First-principles data

Crystal; Symmetry; Theory; E_form [eV atom⁻¹]
In3Ga2AsSb4; R3m; r2SCAN; -0.24
LaGaAl3; I4mm; r2SCAN; -0.47
YRuIr; Imma; PBEsol; -0.54
ordered In0.5Al0.5S; Cc; PBEsol; -0.78
BaPb3Sb2O; I4mm; LDA; -0.68
PbMgBiH; P4/nmm; PBEsol; 0.07
Li3CuCl4; R3m; HSE06; -1.64
Zr3RhAl3Sn2; P-62m; r2SCAN; -0.61